crystal & space group & system & method & remark & electron work function [eV] \\
\hline
tetragonal MgLaRhGe$_{2}$ & I$\bar{4}$m2 & (100) face, 6.2 Å film & EV93 & - & 3.23 \\
tetragonal Ti$_{3}$MnPd$_{4}$ & P4/mmm & (110) face, 8.7 Å film & HISS & - & 4.27 \\
tetragonal AuGeP$_{2}$ & I$\bar{4}$2d & (110) face, 3.9 Å film & hybrid DFT (HSE06) & - & 5.24 \\
orthorhombic VPd & Pnma & (100) face, 9.2 Å film & DFT (PBEsol) & - & 4.67 \\
NbW2S3Te3 & Cm & sheet, 2 layers & rev-vdW-DF2 & doubtful & 4.99 \\
monoclinic ordered Hf$_{0.5}$Ti$_{0.5}$Te$_{2}$ & P2/m & isolated sheet, 1 layer & HSE06+D3(BJ) & - & 4.77 \\
tetragonal Nb$_{6}$VPd & I4/mmm & (100) face, 6.9 Å film & r2SCAN+SOC & - & 4.42 \\
CoGe2 & - & (100) film, about 7 Å thick, with Ir for the outermost Co & HISS+SOC & - & 4.97 \\
RuRh4Al5 & P4/mmm & (101) surface, 11.7 Å film & DFT (PBEsol) & - & 4.02 \\
orthorhombic ordered In$_{0.5}$Ga$_{0.5}$P$_{0.5}$Sb$_{0.5}$ & Pmm2 & (100) face, 6.3 Å film & SOGGA & doubtful & 4.49 \\
Pd2AgSn & Fm-3m & (110) surface, 6.8 Å film & rev-vdW-DF2 & - & 4.88 \\
tetragonal Pt$_{4}$Pd$_{5}$Ge$_{4}$ & I4/m & (101) face, 11.1 Å film & r2SCAN+SOC & - & 4.96 \\
V4AgTe8 & F-43m & (001) surface, 10.9 Å film & DFT (r2SCAN) & - & 5.20 \\
Pt3Si & C2/m & (110) surface, 4.5 Å film & DFT (r2SCAN) & - & 5.39 \\
tetragonal WCo$_{5}$Al$_{4}$ & P4/mmm & (101) face, 10.9 Å film & hybrid DFT (HSE06) & - & 3.60 \\
tetragonal ScPd$_{4}$Au$_{3}$ & I4/mmm & (100) face, 10.2 Å film & hybrid DFT (HSE06) & - & 4.69 \\
monoclinic Ti$_{2}$W$_{2}$C$_{3}$ & C2/m & (001) face, 10.3 Å film & SCAN+rVV10 & - & 4.17 \\
tetragonal Cu$_{2}$NiAsS$_{4}$ & I$\bar{4}$2m & (100) face, 13.0 Å film & DFT (r2SCAN) & - & 5.24 \\
monoclinic Hf$_{2}$Mo$_{2}$C$_{3}$ & C2/m & (001) face, 15.6 Å film & HSE12s & - & 3.92 \\
tetragonal EuCuOSe & P4/nmm & (100) face, 3.9 Å film & DFT (PBEsol) & - & 5.02 \\
hexagonal Sc$_{3}$Ga$_{4}$Ge$_{2}$ & P$\bar{6}$2m & (10$\bar{1}$0) face, 17.8 Å film & DFT (LDA) & - & 3.72 \\
PtAuBi2 & R-3m & (11-20) surface, 8.0 Å film & DFT (PBEsol) & - & 4.37 \\
tetragonal MoIr$_{2}$Al & P4/mmm & (110) face, 8.0 Å film & MS-PBEl & - & 4.75 \\
trigonal AtCoO₆Pb & P312 & (112̄0) surface plane, 7.8 Å slab & DFT (PBEsol) & doubtful: the cell isn't fully relaxed & 5.88 \\
monoclinic Hf$_{2}$VS$_{4}$Te$_{2}$ & C2/m & isolated sheet, 1 layer & HSE06+D3(BJ) & - & 6.09 \\
cubic K$_{2}$IrBr$_{6}$ & Fm$\bar{3}$m & (111) face, 11.7 Å film & HISS+SOC & - & 6.42 \\
cubic ScAuCuGa & F$\bar{4}$3m & (110) face, 6.7 Å film & DFT (r2SCAN) & - & 4.11 \\
tetragonal Au$_{2}$GaSb & I$\bar{4}$2d & (110) face, 11.2 Å film & DFT (LDA) & doubtful: the cells may differ in a second way, such as a distortion that only some of them made, so their differences needn't come from the stated change & 4.70 \\
hexagonal ScZrIn & P6$_{3}$/mmc & (10$\bar{1}$0) face, 4.3 Å film & DFT (r2SCAN) & - & 3.47 \\
SrAg2GeSi & I4mm & (100) surface, 4.4 Å film & vdW-DF2 & - & 3.72 \\
monoclinic BaLa$_{5}$Sb$_{6}$ & C2/m & (010) face, 20.8 Å film & DFT (r2SCAN) & doubtful: the cells may differ in a second way, such as a distortion that only some of them made, so their differences needn't come from the stated change & 3.52 \\
tetragonal NbNiSi & P4/nmm & (100) face, 8.8 Å film & DFT (LDA) & - & 4.60 \\